Measurements on bulk GaAs (phase not stated) find a band gap of 1.43 eV (E0 gap). Calculations on the (11-20) surface plane of 2H-gallium(III) arsenide (slab thickness = 12.0 Å) with HSE06@PBE yield a computed band gap of 1.73 eV.
In the lab, bulk AgGaS2 (chalcopyrite, I-42d) shows a band gap of 2.68 eV. With PBE0@PBE, we obtain for the (110) surface of chalcopyrite AgGaS2 (space group I-42d) (6.1 Å film) a computed band gap of 3.77 eV.
With HSE06, we obtain for the (11-20) surface plane of trigonal ordered CdS0.5Te0.5 (space group No. 156) (slab thickness = 4.3 Å) a computed band gap of 3.21 eV.
With PBEsol, we obtain for cubic ZrTi3Pd4Sn4 (space group No. 215) a computed band gap of 0.49 eV.
Experimentally, TiO2 (Pbca) has a band gap of 3.0 eV (brookite). With LDA, we obtain for brookite (titania) a computed band gap of 2.20 eV.
Calculations on orthorhombic MgCdZn2O4 (space group No. 38) with HSE06 yield a computed band gap of 2.23 eV.
Measurements on bulk CdTe (zinc blende, F-43m) find a band gap of 1.5 eV. Calculations on the (110) surface plane of sphalerite-type cadmium telluride (slab thickness = 13.8 Å) with HSE06@PBE yield a computed band gap of 1.93 eV.
Measurements on Hf0.5Ti0.5O2 (orthorhombic, Pbcn) find an optical gap of 3.42 eV (film, annealed, indirect allowed transition, XPS Hf:Ti 0.38:0.62, optical absorption). With PBEsol, we obtain for the (100) surface plane of tetragonal ordered Hf0.5Ti0.5O2 (space group No. 113) (slab thickness = 7.1 Å) a computed band gap of 2.41 eV.
In the lab, LiI (Fm-3m) shows a band gap of 6.1 eV (rock salt, mostly low-temperature values). Calculations on cubic lithium iodide (LiI) (space group No. 225) with HSE06@PBE yield a computed band gap of 5.19 eV.
Calculations on the (111) surface of L12 FeNi3 (space group Pm-3m) (4.0 Å film) with LDA yield a computed band gap of 0.00 eV.
With r2SCAN, we obtain for the (11-20) surface plane of hexagonal ScZn2Te3H (space group No. 187) (slab thickness = 5.8 Å) a computed band gap of 0.90 eV.
Calculations on the (001) surface plane of cubic hafnium oxysulfide (HfOS) (space group No. 198) (slab thickness = 5.6 Å) with PBE0@PBE yield a computed band gap of 4.46 eV.